When Ge on C's site next to O on C's site in C (Fd-3m) (in its lowest form at each charge) is calculated with DFT-HSE06, the transition level above the valence band top at a hydrostatic volume change of -1.5% (0/-1) is 3.850 eV, the transition level above the valence band top at a hydrostatic volume change of +1.5% (0/-1) is 3.707 eV, the transition level above the valence band top at -2% biaxial strain in the (001) plane in the most favourable orientation (0/-1) is 4.140 eV, the transition level above the valence band top at +2% biaxial strain in the (001) plane in the most favourable orientation (0/-1) is 3.485 eV, the transition level above the valence band top at -1% strain under uniaxial stress along [110] in the most favourable orientation (0/-1) is 3.714 eV and the transition level above the valence band top at +1% strain under uniaxial stress along [110] in the most favourable orientation (0/-1) is 3.629 eV. When gaseous ZrCl3(OtBu) (name: (tert-butoxo)trichlorozirconium) is calculated with B2GP-PLYP-D3(BJ)//ωB97X-D3(BJ) (remark: not checked against measurements), the vertical ionization energy is 10.99 eV, the adiabatic ionization energy is 9.96 eV, the vertical electron affinity is 0.04 eV, the adiabatic electron affinity is 0.85 eV and the anion vertical detachment energy is 1.75 eV. When the band of the antisymmetric Si-N stretch of NH bonded to two Si (one mode per cell) at the reacting site before the step N-H* + Hf(NEtMe)4 → N-Hf(NEtMe)3* + HNEtMe on β-Si3N4(0001) with 6.0 NH2 and 6.0 NH per nm² (1.5 nm² cell) is calculated with rev-vdW-DF2 (remark: not checked against measurements; less sure, as it couples to atoms that were held), the infrared intensity (per cell, field normal to the surface) is 2.5 km/mol. We ran DFT-r2SCAN on Cl bound to the N vacancy in cubic N1 Zr1 (Fm-3m) (Cl with 6 Zr and 12 N neighbors) and found that its Bader charge of Cl is -1.04 e and its Bader volume of Cl is 16.8 Å³. When the aqueous cleavage of the Ge-O bond of Ge(OH)3-OSi(OH)3 (a cluster model of SiGe's oxide) by HF (3 further explicit waters, etchant at 1 mol/L, associative path) is calculated with ωB97M-V/C-PCM//B3LYP-D4 (remark: this method missed its lab check), the Gibbs energy of the reactant complex relative to the separated reactants (25 °C) is 23.3 kJ/mol, the Gibbs energy of the first transition state relative to the separated reactants (Ge-F forms, 25 °C) is 30.7 kJ/mol, the Gibbs energy of the first intermediate relative to the separated reactants (adduct, 25 °C) is 15.6 kJ/mol, the Gibbs energy of the second transition state relative to the separated reactants (H transfer, 25 °C) is 8.6 kJ/mol, the Gibbs energy of the second intermediate relative to the separated reactants (adduct, 25 °C) is 10.9 kJ/mol and the Gibbs energy of the third transition state relative to the separated reactants (Ge-O breaks, 25 °C) is 19.3 kJ/mol. We ran rev-vdW-DF2 on N* on Co(0001) and found that its net Bader charge on the adsorbate is -0.86 e, its work function change on adsorption (one adsorbate per 0.85 nm²) is 0.08 eV and its highest harmonic wavenumber of the adsorbate is 540 cm-1. When an O atom (neighbours Zn at 1.90 Å (which has 3 O), Zn at 2.08 Å (4 O), Zn at 2.14 Å (4 O), In at 2.21 Å (5 O); 2.59 Å from the defect) at an O vacancy holding two H (charge +1; as two H on metals; the missing O was bonded to 2 In and 2 Zn; nearest metals Zn at 1.8 Å, Zn at 2.4 Å, In at 2.5 Å, In at 2.6 Å and Zn at 2.7 Å) in indium zinc oxide (amorphous, 1 In per 3 Zn) is calculated with HSE06 on r2SCAN geometries (remark: a learned potential made the glass; the structure isn't a minimum in HSE06; this form is never the stable one in HSE06), the net s spin on the atom (in its PAW sphere) is 0.001 electrons and the net p spin on the atom (in its PAW sphere) is 0.068 electrons. We ran DFT-PBEsol on Mg-doped wurtzite ZnO with Mg on 50% of cation sites ((0001)-oriented film at +1% biaxial strain, single Zn24Mg24O48 special quasirandom structure, monodomain) (remark: not checked against measurements) and found that its elastic constant C11 is 191 GPa, its elastic constant C12 is 107 GPa, its elastic constant C13 is 99 GPa, its elastic constant C33 is 150 GPa and its elastic constant C44 is 47 GPa. We ran ωB97X-D3(BJ) on vapor-phase HCl addition to WO2Cl2 producing WO(OH)Cl3 and found that its Hirshfeld charge on the W in the product is 0.74 e. When an O atom (neighbours Zn at 1.88 Å (which has 4 O), In at 2.07 Å (4 O), In at 2.18 Å (5 O); 3.01 Å from the defect) at an O vacancy holding one H (charge 0; as H on metal; the missing O was bonded to 4 In; nearest metals In at 2.1 Å, In at 2.2 Å, In at 2.6 Å, In at 2.7 Å and Ga at 3.6 Å) in amorphous InGaZnO4 of low density (5.53 g/cm³) is calculated with LAK on r2SCAN geometries (remark: a learned potential made the glass; this form is never the stable one in HSE06), the net s spin on the atom (in its PAW sphere) is 0.003 electrons and the net p spin on the atom (in its PAW sphere) is 0.057 electrons. We ran optB88-vdW//r2SCAN+rVV10 on the reaction O-[C3H9Si]* + MoCl5 → O-MoCl4* + [C3H9Si]Cl at a full inhibitor layer of (dimethylamino)trimethylsilane (bound by SiMe3(NMe2) + H* → SiC3H9* + C2H7N; 2.8 per nm²) on amorphous SiO2 with 4.1 OH per 100 Å² of surface (slab cell with a surface area of 1.45 nm²) (remark: not checked against measurements; one patch of a glass that a learned potential made; the slab has a lower form) and found that its transition-state energy (relative to the separated reactants) is 0.86 eV, its activation barrier (from the adsorbed state) is 1.61 eV, its reaction energy (from the separated reactants to the adsorbed products) is -0.33 eV and its reaction energy (from the separated reactants to the separated products) is 0.24 eV. When an N atom (in C9H17HfN2; bonded to 2 C and Hf, and to Mo of the surface) of reacted HfCp(NMe2)3 (split into C9H17HfN2 (on Mo and O) and C2H6N (on Mo)) on Mo(110)-(2×1) with 0.5 ML of O in threefold hollow sites (adsorption density 0.89 nm⁻²) is calculated with r2SCAN ΔSCF on r2SCAN+rVV10 geometries (remark: its lab check passed, but had no case like this; other products may be lower), the core-level N 1s binding energy (from the Fermi level, calibrated to one measured line) is 398.16 eV. When an isolated Co adatom on one pseudomorphic Co layer grown on Cu(111) is calculated with transition-state theory on r2SCAN+rVV10 with PBEsol's prefactor (remark: not checked against measurements; the added element's arrangement is assumed), the rate per path of hopping in the easiest direction (25 °C) is 1.3e+11 s⁻¹. When Sn-doped 4H-SiC (P6₃mc, 1.56% of C sites substituted, 7.6×10²⁰ cm⁻³) (neutral dopant in a periodic supercell, hexagonal site with 4 Si neighbors, undoped r2SCAN lattice parameters, 3m site symmetry, without SOC) is calculated with TASK on r2SCAN geometries (remark: the same calculation in HSE06 missed its lab check; another form is close in energy, and other methods may prefer it; other states lie between the host-like edges), the computed change in the band gap on doping (between the host-like band edges) is 0.100 eV. When a C atom (in C3H7Cl2Si; bonded to 3 H and C) of reacted Si(nPr)Cl3 (split into C3H7Cl2Si (on Hf and O) and Cl (on Hf)) on hydroxylated monoclinic HfO2(-111), with 2.3 terminal OH and 2.3 bridging OH per nm² (coverage 0.76 per nm²) is calculated with r2SCAN ΔSCF on r2SCAN+rVV10 geometries (remark: not checked against measurements; other products may be lower), the core-level C 1s binding-energy shift (relative to C bonded to 3 H and C in gaseous Si(nPr)Cl3) is -1.30 eV, the initial-state part of the C 1s shift (relative to C bonded to 3 H and C in gaseous Si(nPr)Cl3) is -0.46 eV and the final-state (screening) part of the C 1s shift (relative to C bonded to 3 H and C in gaseous Si(nPr)Cl3) is -0.84 eV. When the dissociation of HfF3(NH2)⁻ into HfF2(NH2) and F⁻ in the gas phase is calculated with ωB97M-V//ωB97X-D3(BJ) (remark: not checked against measurements), the dissociation energy at 0 K is 3.63 eV. When the gas-phase dissociative electron attachment e⁻ + RhH2F → RhHF + H⁻ is calculated with ωB97M-V//ωB97X-D3(BJ) (remark: not checked against measurements; a species has a lower, rearranged form), the thermochemical threshold energy at 0 K is 1.92 eV. When dissociative electron attachment to gas-phase CCl2Br yielding CCl2⁻ + Br is calculated with r2SCAN-D4//ωB97X-D3(BJ) (remark: not checked against measurements), the thermochemical threshold energy at 0 K is 0.67 eV. When a H interstitial defect (H_{i}) in tetragonal N1 Ti2 (P42/mnm) (at 1 bar H2, assuming no compound formation) is calculated with r2SCAN+rVV10 on rescaled r2SCAN geometries (remark: not checked against measurements; beyond the dilute limit, so only a formal value), the log10 of the solubility in H atoms per host atom (100 °C) is 3.2, the log10 of the solubility in H atoms per host atom (400 °C) is 0.2 and the log10 of the solubility in H atoms per host atom (800 °C) is -1.2. We ran LAK + Boltzmann transport with a constant mean free path on trigonal Li1 S6 Ti3 (P-3m1) (r²SCAN geometry) (remark: the same calculation in r2SCAN missed its lab check; without dispersion, so weakly bound layers or chains may lie too far apart; so anisotropic that a polycrystal's value can lie far from the mean; numerically unsure, as it hardly conducts in one direction) and found that its apparent carrier density from the size of the mean Hall coefficient at 295 K is 0.760 ×10²² cm⁻³. We ran DFT-HSE06 on extra O atom at an interstitial site in an Ru(0001)/a-Al2O3/Ru(0001) sandwich (1.4 Å from the outermost electrode layer at interface 1, areal density 10.5×10¹³ cm⁻²) (remark: one site in one model; includes a wider rearrangement of the stack; run without spin; not checked against measurements) and found that its formation energy at the electrode's Fermi level (against O2 molecules) is -3.03 eV. We ran ωB97M-V//ωB97X-D3(BJ) on Fe(OH)2⁺ formation from gas-phase FeO(OH)2 (e⁻ + FeO(OH)2 → Fe(OH)2⁺ + O + 2e⁻) (remark: not checked against measurements; the double hybrid and the other functionals disagree) and found that its thermochemical threshold energy at 0 K is 11.65 eV. When MgO⁺ → Mg⁺ + O in the gas phase is calculated with ωB97M-V//ωB97X-D3(BJ) (remark: not checked against measurements), the dissociation energy at 0 K is 2.24 eV. When CsCl-type LiAg (Pm-3m) is calculated with RPBE + Boltzmann transport with electron-phonon scattering (remark: the same calculation in r2SCAN missed its lab check on Hall coefficients for a constant mean free path), the ordinary weak-field Hall coefficient at 295 K (negative if electron-like) is -0.781 ×10⁻¹⁰ m³/C and the phonon-limited Hall mobility at 295 K is 11 cm²/(V s).